SiN(C(CH3)(NCH3))(CH3) adsorbed on Ru(10-15) / rev-vdW-DF2 (remark: this method missed its lab check) / formation energy relative to CH4(g), NH3(g), SiH4(g) and H2(g): 0.06 eV
substitutional Cl on the O site in amorphous In-Ga-O (In:Ga = 1:1), O position with first-shell Ga at 1.84, 1.86 Å and In at 2.08 Å in the undefected host, E_F at the CB minimum, (1/2)Cl2 and (1/2)O2 as energy references / DD-PBE0 (remark: a learned potential made the glass; not checked against measurements; one site in one model; includes a lasting rearrangement of the glass) / defect formation energy, q = +1: 2.24 eV
Al(N(CH3)2)(CH3) on the Al/Sc-terminated Al3Sc(111) surface / rev-vdW-DF2 (remark: this method missed its lab check) / formation energy w.r.t. Al(s) + CH4(g) + NH3(g) + H2(g): 0.80 eV
CH3C(O)CHC(CH2)O* on Al-terminated θ-CuAl2(001) / rev-vdW-DF2 (remark: this method missed its lab check) / formation energy relative to CH4(g), H2O(g) and H2(g): 2.59 eV
N on O's site in amorphous In-Ga-Zn oxide (In:Ga:Zn = 1:2:1), at an O site originally bonded to Ga at 1.84 Å, Zn at 1.92 Å, In at 2.10 Å, Fermi level at the conduction band minimum, against ½N2 and ½O2 / DD-PBE0 (remark: a learned potential made the glass; not checked against measurements, and a related check on crystals missed; one site in one model) / defect formation energy, q = +1: 6.58 eV
Hf(HN(CH3)2)(N(CH3)2)(NH) adsorbed on Hf/N-terminated HfN(100) / rev-vdW-DF2 (remark: this method missed its lab check; the program warned about an electronic state) / formation energy w.r.t. Hf(s) + CH4(g) + NH3(g) + H2(g): 0.32 eV
atomic Al adsorbed on Al/Rh-terminated RhAl(110) / rev-vdW-DF2 (remark: this method missed its lab check) / formation energy referenced to solid Al: -0.60 eV
SiBrN(CH3)2 on Si-terminated tetragonal WSi2(112) / r²SCAN+rVV10//rev-vdW-DF2 (remark: the same calculation in rev-vdW-DF2 missed its lab check) / formation energy referenced to gas-phase CH4, NH3, SiH4, HBr and H2: -0.52 eV
N(CH3)2* on Si-terminated CoSi2(111) / RPBE//rev-vdW-DF2 (remark: the same calculation in rev-vdW-DF2 missed its lab check) / formation energy relative to CH4(g), NH3(g) and H2(g): 2.14 eV
Al(hfac)(CH3) adsorbed on Rh(111), hfac: hexafluoroacetylacetonate / RPBE//rev-vdW-DF2 (remark: the same calculation in rev-vdW-DF2 missed its lab check) / energy of formation from Al(s), CH4(g), H2O(g), HF(g) and H2(g): 9.97 eV
O at an interstitial site in amorphous InGaZnO4 formed by cooling at 3 K/ps, at a site where it rests at charge 0 as a peroxide ion, with O bonded to Zn at 1.97 Å, Ga at 2.11 Å, In at 2.29 Å, and O bonded to Zn at 2.08 Å, Zn at 2.14 Å, Fermi level at the conduction band minimum, against ½O2 / HSE06 (relaxed in HSE06) (remark: a learned potential made the glass; not checked against measurements, and a related check on crystals missed; one site in one model; includes a lasting rearrangement of the glass) / defect formation energy, q = 0: 1.12 eV
Al(CH3CH(CH2)CH3)I adsorbed on Al-terminated γ-TiAl(110) / rev-vdW-DF2 (remark: this method missed its lab check; some starts fell apart, so it may be short-lived) / formation energy w.r.t. Al(s) + CH4(g) + HI(g) + H2(g): 0.03 eV